Calculated properties

Formula  Case  Functional  Remark  Result
a-InGaZnO (In:Ga:Zn = 2:1:1)  O atom (bonded to 2 In, 1 Ga and 1 Zn; 3.40 Å from the defect) at interstitial H (charge +1; as a hydroxyl; nearest metals In at 2.6 Å, In at 2.7 Å, In at 2.7 Å, Zn at 2.8 Å and Ga at 3.2 Å)  r2SCAN  such values missed their lab check; a learned potential made the glass  ¹⁷O NMR quadrupolar coupling parameter C_Q 2.16 MHz; ηQ 0.81
bare amorphous HfO2  reaction Hf(acnac)2* + Hacnac(g) → Hf(acnac)3* + H* (on O) (acnac = 4-iminopent-2-en-2-olate) at a top Hf atom (originally bonded to 5 O), 1.19 nm² cell  ωB97M-V//r2SCAN+rVV10  not checked against measurements; a state may be metastable; crowded by its periodic images; one patch of a glass that a learned potential made  reaction energy for uptake of the ligand -1.34 eV
reaction [Al(C₁₀H₁₂N₂O₈)]⁻ + H₂O ⇌ [Al(C₁₀H₁₂N₂O₈)(OH)]²⁻ + H⁺ in aqueous solution  ligand, in any protonation state: ethylenediaminetetraacetate  ωB97M-V/C-PCM//B3LYP-D4 with no outer waters and a literature proton hydration energy  the same calculation in ωB97M-V/SMD missed its lab check  acidity constant pK_a at 25 °C 14.4
amorphous gallium zinc oxide with an atomic Ga:Zn ratio of 1:2  O atom (bonded to 3 Ga; 3.26 Å from the defect) at interstitial H (charge +1; as a hydroxyl; nearest metals Zn at 2.5 Å, Zn at 2.5 Å, Zn at 2.7 Å, Zn at 2.9 Å and Zn at 3.2 Å)  r2SCAN  such values missed their lab check; a learned potential made the glass; includes a lasting rearrangement of the glass  ¹⁷O NMR quadrupolar coupling parameter C_Q 5.14 MHz; ηQ 0.79